r2SCAN gives Fe<sub>2</sub>ZnSe<sub>4</sub> (I-42m, #121) a total magnetic moment per atom of 0.00 Bohr magnetons per atom.
r²SCAN+U gives MoP<sub>2</sub>O<sub>7</sub> (C2, #5) a total magnetic moment per atom of 0.00 Bohr magnetons per atom.